formula; symmetry; theory; result
CoFe4; Fmmm; DFT-r2SCAN; "mean Bader charge (Fe) 0.03 e; mean Bader charge (Co) -0.13 e"
C6H6ClN; P21/c; r2SCAN+rVV10; "mean Bader charge (C) 0.18 e; mean Bader charge (H) 0.09 e; mean Bader charge (N) -1.29 e; mean Bader charge (Cl) -0.31 e"
Al3CuIrNiZr3; P-6; DFT-r2SCAN; "mean Bader charge (Zr) 1.56 e; mean Bader charge (Ni) -3.05 e; mean Bader charge (Ir) -3.16 e; mean Bader charge (Cu) -1.77 e; mean Bader charge (Al) 1.10 e"
Ba2S3Sr; Immm; r2SCAN+rVV10; "mean Bader charge (Ba) 1.45 e; mean Bader charge (Sr) 1.54 e; mean Bader charge (S) -1.48 e"
CoPaF6; R-3; r2SCAN+U; "mean Bader charge (Co) 1.59 e; mean Bader charge (Pa) 2.94 e; mean Bader charge (F) -0.75 e"
Al2MgPt2; Pmmn; DFT-r2SCAN; "mean Bader charge (Mg) 1.61 e; mean Bader charge (Pt) -2.71 e; mean Bader charge (Al) 1.91 e"
Mn2Si; P63/mmc; DFT-r2SCAN; "mean Bader charge (Mn) 0.29 e; mean Bader charge (Si) -0.59 e"
FrAuNpTe3; Cmcm; r2SCAN+rVV10; "mean Bader charge (Fr) 0.78 e; mean Bader charge (Au) -0.39 e; mean Bader charge (Np) 1.70 e; mean Bader charge (Te) -0.70 e"
Ca3Pd7P2; Cmmm; DFT-r2SCAN; "mean Bader charge (Ca) 1.41 e; mean Bader charge (Pd) -0.53 e; mean Bader charge (P) -0.27 e"
CoO24P6Sb3; P1; r2SCAN+U; "mean Bader charge (Co) 1.97 e; mean Bader charge (Sb) 3.29 e; mean Bader charge (P) 3.91 e; mean Bader charge (O) -1.47 e"
PSbSc3; Pmmn; DFT-r2SCAN; "mean Bader charge (Sc) 1.40 e; mean Bader charge (Sb) -1.94 e; mean Bader charge (P) -2.24 e"
B4Co4Nd; P4_2/n; DFT-r2SCAN; "mean Bader charge (Nd) 1.65 e; mean Bader charge (Co) -0.01 e; mean Bader charge (B) -0.41 e"
Co6Sc5Ti; Cmmm; DFT-r2SCAN; "mean Bader charge (Sc) 1.43 e; mean Bader charge (Ti) 1.26 e; mean Bader charge (Co) -1.40 e"
C13H7ClF3NO2S; P-1; r2SCAN+rVV10; "mean Bader charge (C) 0.15 e; mean Bader charge (H) 0.10 e; mean Bader charge (O) -0.49 e; mean Bader charge (N) 0.33 e; mean Bader charge (S) 0.27 e; mean Bader charge (Cl) -0.23 e"
TiPt9In2; P4/mmm; DFT-r2SCAN; "mean Bader charge (Ti) 1.71 e; mean Bader charge (Pt) -0.44 e; mean Bader charge (In) 1.12 e"
PdV2Se2S4; C2/m; r2SCAN+rVV10; "mean Bader charge (Pd) 0.22 e; mean Bader charge (V) 1.52 e; mean Bader charge (Se) -0.38 e; mean Bader charge (S) -0.62 e"
LaNi4P3; P4/mmm; DFT-r2SCAN; "mean Bader charge (La) 1.57 e; mean Bader charge (Ni) 0.15 e; mean Bader charge (P) -0.72 e"
BeRbSbTe3; P2_1/m; r2SCAN+rVV10; "mean Bader charge (Rb) 0.79 e; mean Bader charge (Be) 1.53 e; mean Bader charge (Sb) 0.72 e; mean Bader charge (Te) -1.01 e"
As4Ca3In2; Pnnm; r2SCAN+rVV10; "mean Bader charge (Ca) 1.44 e; mean Bader charge (In) 0.69 e; mean Bader charge (As) -1.42 e"
Ag4Si2Sr3; C2/m; DFT-r2SCAN; "mean Bader charge (Sr) 1.42 e; mean Bader charge (Ag) -0.69 e; mean Bader charge (Si) -0.75 e"
AcMo2NaO8; I-4; DFT-r2SCAN; "mean Bader charge (Na) 0.91 e; mean Bader charge (Ac) 2.42 e; mean Bader charge (Mo) 2.75 e; mean Bader charge (O) -1.10 e"
Cr3V5; P4/mmm; DFT-r2SCAN; "mean Bader charge (V) 0.31 e; mean Bader charge (Cr) -0.51 e"
BaTe4U; C2/m; r2SCAN+rVV10; "mean Bader charge (Ba) 1.39 e; mean Bader charge (U) 1.75 e; mean Bader charge (Te) -0.79 e"
Ba2O7SrZr2; I4/mmm; DFT-r2SCAN; "mean Bader charge (Ba) 1.54 e; mean Bader charge (Sr) 1.65 e; mean Bader charge (Zr) 2.63 e; mean Bader charge (O) -1.43 e"
CoLa3Ru; P2_1/m; DFT-r2SCAN; "mean Bader charge (La) 0.95 e; mean Bader charge (Co) -0.97 e; mean Bader charge (Ru) -1.89 e"
Li2O16S5; C2/c; DFT-r2SCAN; "mean Bader charge (Li) 0.93 e; mean Bader charge (S) 3.91 e; mean Bader charge (O) -1.34 e"
CCuO5Sr2; I4/m; DFT-r2SCAN; "mean Bader charge (Sr) 1.63 e; mean Bader charge (Cu) 1.08 e; mean Bader charge (C) 2.36 e; mean Bader charge (O) -1.34 e"
CuNiS4; C2/c; r2SCAN+rVV10; "mean Bader charge (Cu) 0.65 e; mean Bader charge (Ni) 0.62 e; mean Bader charge (S) -0.32 e"
AlCo2Y6; Immm; DFT-r2SCAN; "mean Bader charge (Co) -1.98 e; mean Bader charge (Al) -2.40 e"
Ba2Pd4AgBi3; P-4m2; r2SCAN+rVV10; "mean Bader charge (Ba) 1.30 e; mean Bader charge (Pd) -0.58 e; mean Bader charge (Ag) -0.12 e; mean Bader charge (Bi) -0.05 e"
CaPo; Fm-3m; r2SCAN+rVV10; "mean Bader charge (Ca) 1.45 e; mean Bader charge (Po) -1.45 e"
RbMgPO4·6H2O; Pmn2_1; r2SCAN+rVV10; "mean Bader charge (Rb) 0.90 e; mean Bader charge (Mg) 1.78 e; mean Bader charge (H) 0.64 e; mean Bader charge (P) 3.86 e; mean Bader charge (O) -1.43 e"